First-principles data

Within vdW-DF2, ScNi$_2$ in Fd$\bar{3}$m, cubic is found to have a spin moment of Sc of 0.00 μB and a spin moment of Ni of 0.00 μB.

C14 ScFe2 in P63/mmc was studied in MS2, where its spin moment of Sc equals 0.39 μB and its spin moment of Fe equals 1.90 μB.